formula	space group	case	functional	remark	result
monoclinic HfO2	P21/c	C on O's site next to Mg on Hf's site, charge -2, on the O site with 3 Hf at 2.04 to 2.14 Å, atom: Mg with 6 O at 2.02 to 2.30 Å, part of the defect	PBEsol ΔSCF on r²SCAN geometries	such values missed their lab check, which had only other elements; the frozen core may make Mg's shifts 10 to 20% too large	Mg 2p core-level shift with respect to Mg_Hf in the -2 charge state 0.17 eV
4H-silicon carbide	-	(C_Si–Mg_Si) defect complex, 4H polytype, charge -2, on the Si site with 4 C at 1.88 to 1.89 Å, atom: Mg with 4 C at 2.08 to 2.12 Å, part of the defect	HSE06 ΔSCF on r²SCAN geometries	such values missed their lab check, which had only other elements; the frozen core may make Mg's shifts 10 to 20% too large	Mg 2p core-level shift with respect to Mg_Si in the -2 charge state 0.03 eV
GaAs (gallium arsenide)	-	(B_Ga–Mg_Ga) defect complex, charge -1, atom: Mg with 4 As at 2.54 to 2.56 Å, part of the defect	HSE06 ΔSCF on r²SCAN geometries	such values missed their lab check, which had only other elements; one k-point can split like atoms by about 0.3 eV; the frozen core may make Mg's shifts 10 to 20% too large	Mg 2p core-level shift with respect to Mg_Ga in the -1 charge state 0.07 eV
bixbyite In2O3	Ia-3	Mg on In's site next to Sn on In's site, charge 0, on the In site with 6 O at 2.13 to 2.23 Å and the In site with 6 O at 2.18 Å, atom: Mg with 6 O at 2.07 to 2.30 Å, part of the defect	HSE06 ΔSCF on r²SCAN geometries	such values missed their lab check, which had only other elements; the frozen core may make Mg's shifts 10 to 20% too large	Mg 2p core-level shift with respect to Mg_In in the -1 charge state 0.53 eV
C	Fd-3m	Mg on C's site next to Sn on C's site, charge -2, atom: Mg with 9 C at 1.81 to 2.24 Å and 1 Sn at 2.29 Å, part of the defect	r²SCAN ΔSCF	such values missed their lab check, which had only other elements; one k-point can split like atoms by about 0.3 eV; the frozen core may make Mg's shifts 10 to 20% too large	Mg 2p core-level shift with respect to Mg_C in the -2 charge state 2.18 eV; initial-state component of the Mg 2p XPS chemical shift, referenced to magnesium substituting for carbon in the -2 charge state 2.13 eV; Mg 2p XPS shift due to final-state effects (referenced to magnesium substituting for carbon in the -2 charge state) 0.05 eV
AlN (aluminum nitride)	-	(Mg_Al–Y_Al) defect complex, charge -1, atom: Mg with 4 N at 2.00 to 2.06 Å, part of the defect	r²SCAN ΔSCF	such values missed their lab check, which had only other elements; the frozen core may make Mg's shifts 10 to 20% too large	Mg 2p core-level shift with respect to Mg_Al in the -1 charge state 0.01 eV; initial-state component of the Mg 2p XPS chemical shift, referenced to magnesium substituting for aluminum in the -1 charge state 0.05 eV; Mg 2p XPS shift due to final-state effects (referenced to magnesium substituting for aluminum in the -1 charge state) -0.04 eV
ordered Hf0.5Zr0.5O2	#7	(Mg_Hf–Ti_Hf) defect complex, polar orthorhombic phase, Hf and Zr in alternate (001) planes, charge -2, atom: Mg with 7 O at 2.05 to 2.52 Å, part of the defect	PBEsol ΔSCF on r²SCAN geometries	such values missed their lab check, which had only other elements; the frozen core may make Mg's shifts 10 to 20% too large	Mg 2p core-level shift with respect to Mg_Hf in the -2 charge state 0.10 eV